Simulation summary

| formula | case | method | remark | ¹⁷O quadrupole coupling C_Q (eQV_zz/h) [MHz] |
|---|---|---|---|---|
| amorphous InGaZnO4 (cooled at 3 K/ps) | O atom (bonded to 1 In and 2 Ga; 3.72 Å from the defect) at interstitial H (charge -1; as a hydroxyl; nearest metals In at 2.5 Å, Zn at 2.6 Å, In at 2.6 Å, Ga at 2.8 Å and Zn at 2.8 Å) | HSE06 on r2SCAN geometries | such values missed their lab check; a learned potential made the glass; it may ionize in a larger cell; metals trap two of the electrons, and in HSE06 such forms are almost never as stable as charge +1 | 4.42 |